Calculated properties

formula  space group  case  theory  remark  specific surface energy [J m⁻²]
NaIBr2  P63/mmc  (11-20) surface, 11.5 Å film  SCAN+rVV10  doubtful: it includes the strain energy of another functional's geometry  0.16
VPdS2(11-20) slab  #187  t_film = 9.2 Å  DFT-r2SCAN  -  1.06